DFT results

Within harmonic transition-state theory on RPBE//rev-vdW-DF2, the reaction Ir(CH2CHCH2)* → Ir* + CH2CHCH2* on Ir(100) (remark: an earlier saddle may be higher) is found to have a log10(k1/s⁻¹), forward step, T = 200 °C of 6.4, a log10(k1/s⁻¹), forward step, T = 300 °C of 7.5, a log10(k1/s⁻¹), forward step, T = 400 °C of 8.3 and a lg(k_rev/s⁻¹) at 300 °C, site-normalised, unit coverages of 7.9. the reaction (Cp)* → cyclo[CCHCHCHCH]* + H* on Si-terminated hexagonal MoSi2(10-11) was studied in harmonic transition-state theory on RPBE//rev-vdW-DF2, where its log10(k1/s⁻¹), forward step, T = 200 °C equals -2.5, its log10(k1/s⁻¹), forward step, T = 300 °C equals 0.1, its log10(k1/s⁻¹), forward step, T = 400 °C equals 1.9 and its lg(k_rev/s⁻¹) at 300 °C, site-normalised, unit coverages equals -2.6. the AlCl₂–Cl bond-breaking step AlCl₃* → AlCl₂* + Cl* on Al-terminated Al₃Ta(110) with 8.6 CH₃ nm⁻² preadsorbed (simulation cell of 1.4 nm² in the surface plane) was studied in harmonic transition-state theory on optB88-vdW//rev-vdW-DF2 (remark: the same calculation in rev-vdW-DF2 missed its lab check on clean surfaces' barriers; an adsorbed state may be short-lived; the layer has a lower arrangement that the search missed; no saddle was found on the path; may be too fast, as any rise to the separated fragments isn't counted), where its log10(k1/s⁻¹), forward step, T = 200 °C equals -10.7, its log10(k1/s⁻¹), forward step, T = 300 °C equals -6.7 and its log10(k1/s⁻¹), forward step, T = 400 °C equals -3.9. SiHCl* dissociation to SiCl* and H* on C54-phase TiSi₂(131) with mixed Si/Ti termination (indexed with a < b < c) was studied in harmonic transition-state theory on RPBE//rev-vdW-DF2 (remark: further bonds break past the saddle), where its log10(k1/s⁻¹), forward step, T = 200 °C equals 9.2, its log10(k1/s⁻¹), forward step, T = 300 °C equals 9.9, its log10(k1/s⁻¹), forward step, T = 400 °C equals 10.4 and its lg(k_rev/s⁻¹) at 300 °C, site-normalised, unit coverages equals 11.4. the dissociation of adsorbed MoOCl₃ into adsorbed MoCl₃ and O on O-precovered Mo(110) (10.7 O atoms per nm²) (simulation cell of 1.12 nm² in the surface plane) was studied in harmonic transition-state theory on RPBE//rev-vdW-DF2 (remark: the layer rearranges into a higher form than its reference, and a lower one may exist; an adsorbed state may be short-lived; it may split as it lands; a ligand has nearly left the adsorbed molecule; the layer has a lower arrangement that the search missed; the barrier may be far too high, as the path may not begin at the reactant's lowest pose; only an estimate, as no saddle converged; may be too fast, as any rise to the separated fragments isn't counted), where its log10(k1/s⁻¹), forward step, T = 200 °C equals -8.0, its log10(k1/s⁻¹), forward step, T = 300 °C equals -4.4 and its log10(k1/s⁻¹), forward step, T = 400 °C equals -1.8. Within harmonic transition-state theory on r2SCAN+rVV10//rev-vdW-DF2, the reaction H2* + Cl* → HCl* + H* on Ni/Si-terminated NiSi(010) (axes b < a < c) (remark: the same calculation in rev-vdW-DF2 missed its lab check on barriers) is found to have a 200 °C forward rate constant per site at unit coverages, log10(k/s⁻¹) of 3.3, a 300 °C forward rate constant per site at unit coverages, log10(k/s⁻¹) of 4.8, a 400 °C forward rate constant per site at unit coverages, log10(k/s⁻¹) of 5.9 and a lg(k_rev/s⁻¹) at 300 °C, site-normalised, unit coverages of 10.8. splitting of RuCl(CO)* into RuCl* + CO* on the mixed aluminum/ruthenium-terminated RuAl(110) surface was studied in harmonic transition-state theory on RPBE//rev-vdW-DF2 (remark: the barrier may be too low, as DFT didn't follow the whole path; an earlier saddle may be higher), where its log10(k1/s⁻¹), forward step, T = 200 °C equals 11.1, its log10(k1/s⁻¹), forward step, T = 300 °C equals 11.5, its log10(k1/s⁻¹), forward step, T = 400 °C equals 11.8 and its lg(k_rev/s⁻¹) at 300 °C, site-normalised, unit coverages equals 5.0. Within harmonic transition-state theory on RPBE//rev-vdW-DF2, the surface reaction SiCl₄(a) → SiCl₃(a) + Cl(a) on the Si termination of CoSi₂(111) in the presence of 16.1 preadsorbed Si atoms per nm² (simulation cell of 1.12 nm² in the surface plane) (remark: may be too fast, as any rise to the separated fragments isn't counted; the reactant is unbound in this method, so this means little) is found to have a log10(k1/s⁻¹), forward step, T = 200 °C of -0.5, a log10(k1/s⁻¹), forward step, T = 300 °C of 1.8 and a log10(k1/s⁻¹), forward step, T = 400 °C of 3.3. the dissociation of adsorbed N₂O into adsorbed NO and N on Rh(111) at an EtCp precoverage of 1.9 nm⁻² (simulation cell of 1.57 nm² in the surface plane) was studied in harmonic transition-state theory on r2SCAN+rVV10//rev-vdW-DF2 (remark: the same calculation in rev-vdW-DF2 missed its lab check on clean surfaces' barriers; the slab's lower magnetic state isn't used), where its log10(k1/s⁻¹), forward step, T = 200 °C equals 6.7, its log10(k1/s⁻¹), forward step, T = 300 °C equals 7.8, its log10(k1/s⁻¹), forward step, T = 400 °C equals 8.6, its lg(k_rev/s⁻¹) at 300 °C, site-normalised, unit coverages equals -7.8 and its decadic logarithm of the reactive sticking coefficient at 300 °C in the absence of blocking by the layer equals -0.1. Within harmonic transition-state theory on optB88-vdW//rev-vdW-DF2, the decomposition of adsorbed acetylacetonate into CH₃C(O)CHC(CH₂)O* and H* on Al-terminated NiAl(100) (acac: acetylacetonate) (remark: the same calculation in rev-vdW-DF2 missed its lab check on barriers) is found to have a log10(k1/s⁻¹), forward step, T = 200 °C of 6.0, a log10(k1/s⁻¹), forward step, T = 300 °C of 7.2, a log10(k1/s⁻¹), forward step, T = 400 °C of 8.1 and a lg(k_rev/s⁻¹) at 300 °C, site-normalised, unit coverages of -0.7. Within harmonic transition-state theory on rev-vdW-DF2, the reaction Ru(Me-amd)2(CO)2* → Ru(Me-amd)2(CO)* + CO* on Ru(10-15) precovered with 10.6 B per nm² (1.69 nm² cell, Me-amd: N,N'-dimethylacetamidinate) (remark: this method missed its lab check on clean surfaces' barriers; the surface itself rearranges; a bond is so stretched that an adsorbate may be little more than its pieces; the barrier may be far too high, as the path may not begin at the reactant's lowest pose; the saddle has no imaginary mode on a rigid slab; the search may have missed a lower arrangement of the layer; may be too fast, as any rise to the separated fragments isn't counted) is found to have a log10(k1/s⁻¹), forward step, T = 200 °C of 8.9, a log10(k1/s⁻¹), forward step, T = 300 °C of 9.5 and a log10(k1/s⁻¹), forward step, T = 400 °C of 9.9. the surface reaction SiH₄* → SiH₃* + H* on CoSi (100), Co/Si-terminated, carrying 1.9 EtCp per nm² beforehand (simulation cell of 1.56 nm² in the surface plane) was studied in harmonic transition-state theory on r2SCAN+rVV10//rev-vdW-DF2 (remark: the same calculation in rev-vdW-DF2 missed its lab check on clean surfaces' barriers; it may split as it lands; the saddle has no imaginary mode on a rigid slab; the saddle is mainly another motion than the bond's breaking; the slab's lower magnetic state isn't used), where its log10(k1/s⁻¹), forward step, T = 200 °C equals 11.1, its log10(k1/s⁻¹), forward step, T = 300 °C equals 11.2 and its log10(k1/s⁻¹), forward step, T = 400 °C equals 11.3. Within harmonic transition-state theory on RPBE//rev-vdW-DF2, the reaction Ta(CH3O)4* → Ta(CH3O)3* + CH3O* on N-terminated ε-TaN(10-11) is found to have a log10(k1/s⁻¹), forward step, T = 200 °C of 9.4, a log10(k1/s⁻¹), forward step, T = 300 °C of 10.3, a log10(k1/s⁻¹), forward step, T = 400 °C of 10.9 and a lg(k_rev/s⁻¹) at 300 °C, site-normalised, unit coverages of 6.3. the reaction Cu(hfac)(vtms)* → Cu(hfac)* + vtms* on Al-terminated θ-CuAl2(001) precovered with 13.7 H per nm² (1.83 nm² cell, hfac: hexafluoroacetylacetonate, vtms: vinyltrimethylsilane, SiC5H12) was studied in harmonic transition-state theory on rev-vdW-DF2 (remark: this method missed its lab check on clean surfaces' barriers; the surface itself rearranges; the layer rearranges into a higher form than its reference, and a lower one may exist; it may split as it lands; the barrier may be far too high, as the path may not begin at the reactant's lowest pose; the saddle has no imaginary mode on a rigid slab; may include a further rebuilding of the surface; may be too fast, as any rise to the separated fragments isn't counted; further bonds break past the saddle), where its log10(k1/s⁻¹), forward step, T = 200 °C equals -1.3, its log10(k1/s⁻¹), forward step, T = 300 °C equals 1.2 and its log10(k1/s⁻¹), forward step, T = 400 °C equals 2.9. the decomposition of chemisorbed or physisorbed SiHI₂ to surface-bound SiI₂ and H on Si/Ti-terminated Ti₅Si₃(0001) was studied in harmonic transition-state theory on rev-vdW-DF2 (remark: this method missed its lab check on barriers; the program warned about an electronic state), where its log10(k1/s⁻¹), forward step, T = 200 °C equals 9.9, its log10(k1/s⁻¹), forward step, T = 300 °C equals 10.5, its log10(k1/s⁻¹), forward step, T = 400 °C equals 11.0 and its lg(k_rev/s⁻¹) at 300 °C, site-normalised, unit coverages equals 2.3. Within harmonic transition-state theory on optB88-vdW//rev-vdW-DF2, the reaction Al(C2H5)2(acac)* → Al(C2H5)2* + acac* on Al/Cu-terminated η2-CuAl(001) (axes b < c < a) (acac: acetylacetonate) (remark: the same calculation in rev-vdW-DF2 missed its lab check on barriers; no saddle, and the path may rise further) is found to have a log10(k1/s⁻¹), forward step, T = 200 °C of -1.3, a log10(k1/s⁻¹), forward step, T = 300 °C of 1.4, a log10(k1/s⁻¹), forward step, T = 400 °C of 3.3, a lg(k_rev/s⁻¹) at 300 °C, site-normalised, unit coverages of 7.3 and a log10 of the reactive sticking coefficient at 300 °C of 0.0.